## BiP2O7 [No. 4]
DFT-r2SCAN results
electrons per atom (filled shells, Bi 6s): 1.6
band centre from the Fermi level (filled shells, Bi 6s): -8.46 eV
electrons per atom (filled shells, Bi 6p): 1.1
band centre from the Fermi level (filled shells, Bi 6p): -5.92 eV
electrons per atom (filled shells, P 3p): 1.1
band centre from the Fermi level (filled shells, P 3p): -5.94 eV

## Zn2(O2)F4 [No. 12]
r2SCAN+rVV10 results
electrons per atom (filled shells, Zn 3d): 10
band centre from the valence band top (filled shells, Zn 3d): -4.54 eV
electrons per atom (filled shells, O 2p): 3.7
band centre from the valence band top (filled shells, O 2p): -4.65 eV
electrons per atom (filled shells, F 2p): 5.8
band centre from the valence band top (filled shells, F 2p): -4.27 eV

## Mg14MnSb [No. 187]
DFT-r2SCAN results
electrons per atom (filled shells, Mn 3d): 5.6
band centre from the Fermi level (filled shells, Mn 3d): -3.47 eV
electrons per atom (filled shells, Sb 5s): 1.9
band centre from the Fermi level (filled shells, Sb 5s): -9.76 eV
electrons per atom (filled shells, Sb 5p): 4.7
band centre from the Fermi level (filled shells, Sb 5p): -3.42 eV

## LiIrGa2 [No. 225]
DFT-r2SCAN results
electrons per atom (filled shells, Ir 5d): 8.2
band centre from the Fermi level (filled shells, Ir 5d): -2.97 eV
electrons per atom (filled shells, Ga 4s): 1.1
band centre from the Fermi level (filled shells, Ga 4s): -7.43 eV
electrons per atom (filled shells, Ga 4p): 2.2
band centre from the Fermi level (filled shells, Ga 4p): -4.11 eV

## K3Au5Pb [Imma]
DFT-r2SCAN results
electrons per atom (filled shells, K 3p): 6.0
band centre from the Fermi level (filled shells, K 3p): -15.26 eV
electrons per atom (filled shells, Au 5d): 9.8
band centre from the Fermi level (filled shells, Au 5d): -4.34 eV
electrons per atom (filled shells, Pb 6s): 1.7
band centre from the Fermi level (filled shells, Pb 6s): -8.85 eV

## CaIrZn4 [Pmma]
DFT-r2SCAN results
electrons per atom (filled shells, Ir 5d): 8.7
band centre from the Fermi level (filled shells, Ir 5d): -2.63 eV
electrons per atom (filled shells, Zn 3d): 10
band centre from the Fermi level (filled shells, Zn 3d): -7.29 eV

## Nb5Rh4Ir [No. 123]
DFT-r2SCAN results
electrons per atom (filled shells, Nb 4d): 4.1
band centre from the Fermi level (filled shells, Nb 4d): -2.51 eV
electrons per atom (filled shells, Rh 4d): 8.2
band centre from the Fermi level (filled shells, Rh 4d): -2.96 eV
electrons per atom (filled shells, Ir 5d): 7.8
band centre from the Fermi level (filled shells, Ir 5d): -3.31 eV

## SrCe2Se2F4 [No. 139]
DFT-r2SCAN results
electrons per atom (filled shells, F 2p): 5.6
band centre from the valence band top (filled shells, F 2p): -6.40 eV

## Y2MoO5 [No. 62]
r2SCAN+U results
electrons per atom (filled shells, Y 4d): 1.2
band centre from the valence band top (filled shells, Y 4d): -4.27 eV
electrons per atom (filled shells, Mo 4d): 3.7
band centre from the valence band top (filled shells, Mo 4d): -3.83 eV
electrons per atom (filled shells, O 2p): 4.9
band centre from the valence band top (filled shells, O 2p): -3.74 eV

## Sc3Ni7Cu2 [No. 166]
DFT-r2SCAN results
electrons per atom (filled shells, Sc 3d): 1.9
band centre from the Fermi level (filled shells, Sc 3d): -2.38 eV
electrons per atom (filled shells, Ni 3d): 8.9
band centre from the Fermi level (filled shells, Ni 3d): -1.95 eV
electrons per atom (filled shells, Cu 3d): 9.7
band centre from the Fermi level (filled shells, Cu 3d): -3.36 eV

## V12FeSi3 [Pmmm]
DFT-r2SCAN results
electrons per atom (filled shells, V 3d): 4.0
band centre from the Fermi level (filled shells, V 3d): -1.67 eV
electrons per atom (filled shells, Fe 3d): 6.8
band centre from the Fermi level (filled shells, Fe 3d): -2.32 eV
electrons per atom (filled shells, Si 3p): 3.2
band centre from the Fermi level (filled shells, Si 3p): -3.66 eV

## Bi(BF4)3 [No. 176]
DFT-r2SCAN results
electrons per atom (filled shells, Bi 6s): 1.9
band centre from the valence band top (filled shells, Bi 6s): -6.84 eV
electrons per atom (filled shells, Bi 6p): 0.9
band centre from the valence band top (filled shells, Bi 6p): -4.86 eV
electrons per atom (filled shells, B 2p): 0.8
band centre from the valence band top (filled shells, B 2p): -4.48 eV